Formula & System & Functional & Remark & Activation energy of the reaction from the adsorbed state, from the local Arrhenius slope at 250 °C [eV] & log10 k$_{fwd}$ (k$_{fwd}$ in s⁻¹, adsorbed reactant) at 250 °C & log10 k$_{r}$ (reverse reaction, k$_{r}$ in s⁻¹) at 250 °C & log10 of the reaction probability per impingement at T = 250 °C \\
\hline
methylated amorphous SiO$_{2}$ as a model for SiOCH, with 2.8 Si–CH$_{3}$ nm⁻² and 1.4 OH nm⁻² & reaction O-H* + SiH2I2 → O-SiH2I* + HI, surface cell area 1.45 nm², p = 10 Pa & transition-state theory on HSE06-D3(BJ)//r²SCAN+rVV10 & r2SCAN+rVV10 missed its lab check on sticking probabilities; one patch of a glass that a learned potential made; the slab may have a lower form & 0.92 & 2.2 & 1.1 & -7.7 \\